Computed values

[PBEsol] Ca2HfO4 [I4/mmm]: effective mass of electrons = 0.51 m_e
[PET-OMat-S (machine-learned potential)] TiNbSb [I4/mmm]: min. optical phonon freq. at Γ (imag. as negative) = 91.27 cm^-1
[CHGNet 0.3.0 (machine-learned potential)] BaFePtP2 (barium iron platinum phosphide) [No. 22], -4.5% uniaxial strain parallel to [110]: strain-induced change in total energy = 5.005 meV per atom, uniaxial tensile stress (negative in compression) = -2.013 GPa
[PET-OMat-S (machine-learned potential)] Cr-Pt-Cu compound Cr2Pt3Cu [No. 123]: C44 = 113.8 GPa, Poisson's ratio (Hill) = 0.284, polycrystalline longitudinal sound velocity = 4.674 km/s, speed of sound (shear waves, polycrystal) = 2.567 km/s, Debye temperature from elastic constants = 356.7 K
[PET-OMat-S (machine-learned potential)] Mo2IrNiSi2 (molybdenum iridium nickel silicide) [No. 216]: min. optical phonon freq. at Γ (imag. as negative) = 62.28 cm^-1
[DSH] CBr2Se4 [No. 33], -1.5% uniaxial strain parallel to [010]: theoretical lowest direct bandgap = 3.062 eV
[SOGGA] Y2FeC (yttrium iron carbide) [No. 71]: magnetization M = 0.20 μB per atom
[HSE06] LaPtSbO6 [No. 149], -0.8% (10-10) biaxial strain: lattice parameter c = 5.159 angstrom, crystallographic density Dx = 7.415 g/cc, average nearest-neighbor distance = 2.040 angstrom, shortest Pt–X distance (X in the first shell) = 2.003 angstrom, maximum first-shell bond length around platinum = 2.007 angstrom, strain along the (10-10) plane normal = 0.762 %